1. (101)-oriented alpha-cristobalite SiO2 with 4.9 Q3 Si-OH surface sites per nm², band of the O-H stretch of weakly hydrogen-bonded OH bonded to Si (2 modes per cell) at the reacting site after the step O-SiMe3* + HfCl4 → O-HfCl3* + SiMe3Cl (earlier: SiMe3(NMe2) binds at O-H and loses NMe2 as HNMe2), 1.6 nm² surface cell: r2SCAN+rVV10 (remark: such values missed their lab check in r2SCAN+rVV10; the product may have lower forms) intensity-weighted mean harmonic frequency 3777 cm-1, harmonic band position after H → D exchange 2752 cm-1